Calculated properties

r2SCAN predicts that ordered LiI₀.₇₅Br₀.₂₅ in Pm3̄m (remark: doubtful: it includes the strain energy of another functional's geometry) has an energy relative to the composition-weighted average of LiBr and LiI in their Fm3̄m forms of 18.96 meV/atom.